First-principles data

HSE06 run on Ag2TeS3 [Cc], (010) surface, 11.4 Å film finished: computed minimum direct energy gap = 2.654 eV
HSE06 run on 3R-CuAlO2 finished: computed minimum direct energy gap = 3.998 eV
rev-vdW-DF2 run on IrAsTe [Pca21, #29], (010) facet, 18.5 Å thick film finished: computed minimum direct energy gap = 0.675 eV
HSE06 run on Y2Sc5N7 [C2/m, #12], (001) facet, 14.3 Å thick film finished: computed minimum direct energy gap = 1.451 eV
vdW-DF2 run on HfZr2SiC4 [P3m1, #156], (11-20) facet, 5.2 Å thick film finished: computed minimum direct energy gap = 0.328 eV
HSE06 run on RbCdInCl6 [P312, #149], (11-20) facet, 10.0 Å thick film finished: computed minimum direct energy gap = 4.656 eV
r2SCAN run on Pb3SnS4 [P21/m, #11], (010) facet, 4.1 Å thick film finished: computed minimum direct energy gap = 1.936 eV
HSE06+D3(BJ) run on ZrTiSnS6 [R3, #146], free-standing 2D crystal, 2 layers thick (remark: doubtful: the cells may differ in a second way, such as a distortion that only some of them made, so their differences needn't come from the stated change) finished: computed minimum direct energy gap = 1.762 eV
v2-sregTM run on Sr6S5Se [C2/m, #12], (010) facet, 12.7 Å thick film finished: computed minimum direct energy gap = 2.335 eV
HISS run on In2Al3P4Sb [Cm, #8] finished: computed minimum direct energy gap = 2.352 eV
HISS run on CdZn3Se2Te2 [Cm, #8], (010) facet, 8.4 Å thick film finished: computed minimum direct energy gap = 2.982 eV
HSE06 run on Sr2SiO4 [Fddd, #70], (001) facet, 12.9 Å thick film finished: computed minimum direct energy gap = 5.048 eV